* GaFeO3 in R32, rhombohedral, substitutional Si impurity at the Ga site (Si_Ga), 1 of 8 replaced: PBE (remark: not the ground state) net spin moment of the cell 35 μB, largest spin moment on one atom 3.941 μB
* wurtzite CdTe in P63mc, (10-10) surface, 11.9 Å film: HSE06@PBE electron affinity 3.72 eV [expt.: CdTe (zinc blende, F-43m): electron affinity 4.3 eV]
* WMoTe4 in Pmmn, orthorhombic, free-standing 2D crystal, 2 ML: HSE06@PBE ionization potential 4.81 eV
* MnFeAl2 in P4/mmm, tetragonal: PBEsol density of states within about 0.2 eV of the Fermi level 0.797 states/eV per atom, mean Fermi velocity 2.659 10⁵ m/s, spin polarisation near the Fermi level -61.22 %, largest spin moment on one atom 2.115 μB
* CsRbAu2Se2, film with its surfaces parallel to the (010) planes, thickness ≈ 11 Å, indices referred to the ordered cell, Na substituted for the outermost Rb: PBE ionization potential 4.25 eV
* WMoS3Te in Pm, monoclinic, free-standing 2D crystal, 1-layer: r2SCAN+rVV10 theoretical smallest direct gap 1.736 eV
* β-ZrSi in Cmcm, (010) surface, 14.9 Å film: WC density of states within about 0.2 eV of the Fermi level 0.688 states/eV per atom
* Al3GaAs2Sb2 in P3m1, trigonal: PBEsol energy of mixing from Ga2AsSb and Al2AsSb in the P3m1 structure 3.240 meV/atom
* IrNiSi2 in Pmn2_1, orthorhombic, neutral Si vacancy (V_Si) (site 2 of 2), pure-element reservoirs, 32-atom supercell: PBE formation energy 2.90 eV
* epsilon-Ag3Sn in Pmmn, (100) surface, 7.3 Å film: PBE+D3(BJ) (remark: doubtful: it includes the strain energy of another functional's geometry) surface energy 1.08 J/m²
* cubic barium chloride in Fm-3m, cubic: PBEsol+D3(BJ) theoretical band gap 5.87 eV
* RuCo2NiSi8 in P4/mmm, tetragonal, substitutional Ga impurity at the Co site (Ga_Co), 1 of 4 replaced: r2SCAN density of states within about 0.4 eV of the Fermi level 0.248 states/eV per atom
* BiSbSe2Te in R3m: LDA mean electron effective mass 0.12 electron masses
* MgZr2O5 in Cmcm, (001) surface, 5.2 Å film: PBEsol mean distance to the nearest neighbour 1.927 Å, distance between the film's outermost nuclei 4.307 Å, shortest distance between two atoms 1.823 Å
* In5Sb4Bi in Imm2: AM05 theoretical band gap 0.00 eV
* GeAsSe, neutral Ge vacancy (V_Ge) (site 1 of 2) in a sheet, periodic cell with 24 atoms: HSE06@PBE ionization potential 5.50 eV